Simulation summary

According to LAK on r²SCAN geometries, an O atom (bonded to 2 In and 1 Zn; 3.63 Å from the defect) at interstitial H (charge -1; as a hydroxyl; nearest metals In at 2.7 Å, In at 2.8 Å, In at 2.8 Å, Ga at 2.8 Å and Ga at 2.9 Å) in InGaZnO₄ (amorphous, low density, 4.75 g/cm³) (remark: such values missed their lab check; a learned potential made the glass; it may ionize in a larger cell; metals trap two of the electrons, and in HSE06 such forms are almost never as stable as charge +1; includes a lasting rearrangement of the glass) has a quadrupole coupling C_Q of ¹⁷O of 4.83 MHz.